Simulation summary

An atomically thin sheet of Bi1 Ge1 In1 Se4 was studied in optB88-vdW, where its IP equals 5.93 eV.

An atomically thin sheet of Se3 Zr1 was studied in r2SCAN+rVV10, where its computed largest spacing between adjacent energy levels near the Fermi level equals 0.758 eV and its computed energy gap between occupied and unoccupied states equals 0.758 eV.

An atomically thin sheet of Bi1 Sb3 Se2 Te4 [No. 8] (1 ML) was studied in PBE+D3, where its E_vac − E_CBM equals 4.26 eV.

a (11-20)-oriented C1 In2 S1 surface [No. 160] (thickness t = 7.7 Å) was studied in GGA-PBEsol (remark: doubtful: it includes the strain energy of another functional's geometry), where its surface energy per unit area equals 0.86 J/m^2.